When Cl solute at the Σ5(001) twist GB in bcc Mo (interstitial, 2.01 solute atoms per nm²) is calculated with LAK + Landauer transport (remark: the same calculation in r2SCAN missed its lab check on pure metals' clean boundaries; may not be converged), the solute-induced increase in specific grain boundary resistance is 0.31 fΩ m², the AR is 1.50 fΩ m², the mean electron reflectance is 64.2 % and the ballistic Landauer conductance per unit area is 0.4285 ×10¹⁵ S/m².

When an O atom (bonded to 1 Al at 1.80 Å, 1 Ga at 1.83 Å and 1 In at 2.14 Å; 2.6 Å from the defect's centre; 0.4 Å into the amorphous Al2O3 from the interface) at an O vacancy with added F (charge +1; 2.3 Å into the amorphous Al2O3 from the interface) in a stack of amorphous Al2O3 on amorphous InGaZnO4 is calculated with HSE06 (remark: one small model of the interface), the IAO partial charge on O in the ground state is -0.82 e.

We ran RPBE + dilute-defect thermodynamics with r2SCAN vibrations on Al_Cu–Cu_i defect pair in tetragonal CuAl2 (#140) (lowest such form found) (remark: not checked against measurements) and found that its log10 of the equilibrium defect concentration per lattice site at 400 °C in the stoichiometric crystal is -7.1, its log10 of the equilibrium defect concentration per lattice site at 400 °C with 0.2 at.% excess Al is -6.7 and its log10 of the equilibrium defect concentration per lattice site at 400 °C with 0.2 at.% excess Cu is -7.5.

When a C atom (in C10H9Ru; bonded to H, 2 C and Ru; one of 9 alike) of the adsorbed product of the step RuCp2 → C10H9Ru* + H* (RuCp2 dissociates at a C-H bond of a ring) on bare Pt(111) (coverage 0.94 per nm²) is calculated with r2SCAN ΔSCF on r2SCAN+rVV10 geometries (remark: not checked against measurements; the program warned about the relaxation's electronic state; the product may have lower forms; a charge-transfer final state, so the main line may lie higher), the C 1s core-electron binding energy shift (ΔCEBE) from C attached to H, 2 C and Ru in an isolated RuCp2 molecule after adding the work function of the surface without adsorbate is 0.52 eV and the final-state (screening) part of the C 1s shift (relative to C bonded to H, 2 C and Ru in gaseous RuCp2, after adding the adsorbate-free surface's work function) is -1.92 eV.